Formula & System & Theory & Transition-state Al–C distance (reacting atoms) [Å] & Transition-state Al–W distance (reacting atoms) [Å] & Transition-state C–W distance (reacting atoms) [Å] \\
\hline
clean (110) surface of tungsten & reaction AlEt3 → AlEt2* + Et* (AlEt3 = triethylaluminium) at a full inhibitor layer of aniline (bound by aniline → C6H6N* + ½ H2; 2.7 per nm²), less one molecule per cell,, 1.48 nm² of surface per supercell & r2SCAN+rVV10 & 2.41 & 2.81 & 3.24 \\